## MoZn₉ [P3̄m1]
PBEsol, at 300 K with vibrations results
vibrationally corrected PBEsol equilibrium volume at 300 K: 14.30 Å³/atom

## CaPd₃P [Aea2]
PBEsol, at 300 K with vibrations results
vibrationally corrected PBEsol equilibrium volume at 300 K: 17.61 Å³/atom

## HfZr [Pnma]
PBEsol, at 300 K with vibrations results
vibrationally corrected PBEsol equilibrium volume at 300 K: 22.18 Å³/atom

## Nb2BN [Cmcm]
PBEsol, at 300 K with vibrations results
vibrationally corrected PBEsol equilibrium volume at 300 K: 10.94 Å³/atom